| Crystal | Symmetry | System | Method | Computed Eg [eV] |
|---|---|---|---|---|
| In5GaAs2Sb4 | C2, No. 5 | - | HISS | 0.5 |
| SrCaAl2Si2O8F2 | C2 | -2.25% biaxial strain in the (010) plane | evGW0@r2SCAN | 8.6 |
| NbCo2Al3 | P4/mmm, No. 123 | - | PBEsol+DMFT | 0.0 |
| AgH4WNS4 | I-4, No. 82 | - | vdW-DF2 | 1.5 |